According to rev-vdW-DF2, the surface reaction MoCl4(ads) + B(ads) → MoCl3(ads) + BCl(ads) on Mo(110) bearing 23.2 preadsorbed B per nm² (lateral cell area: 1.12 nm²) (remark: the barrier may be too high, as the path starts above the reactants' lowest state) has a dTS(Mo-Cl), breaking bond of 2.69 Å, a dTS(Cl-B), forming bond of 2.25 Å, an absolute value of the transition-state imaginary frequency, frozen slab of 126 1/cm, a total net Bader charge of the adsorbed species in the TS geometry of -0.32 e and a ZPE correction to the forward barrier of -0.05 eV.
At the rev-vdW-DF2 level, the reaction MoO(NH2)Cl4* → MoO(NH2)Cl3* + Cl* on Mo/N-terminated β-Mo2N(001) shows a dTS(Mo-Cl), breaking bond of 3.03 Å, an absolute value of the transition-state imaginary frequency, frozen slab of 29 1/cm, a total net Bader charge of the adsorbed species in the TS geometry of -2.35 e and a ZPE correction to the forward barrier of -0.01 eV.